Q: What does r2SCAN+D4 give for Sb4Se3Te2S in Cm (remark: doubtful: it includes the strain energy of another functional's geometry)?
A: The enthalpy of mixing ΔH_mix from the P-1 end members Sb4Se3Te3 and Sb4Se3S3 is 10.24 meV per atom.

Task: estimate the r2SCAN+D4 result for Sb4Se3TeS2 in Cm (remark: doubtful: it includes the strain energy of another functional's geometry).
Answer: enthalpy of mixing ΔH_mix from the P-1 end members Sb4Se3Te3 and Sb4Se3S3 -11.44 meV per atom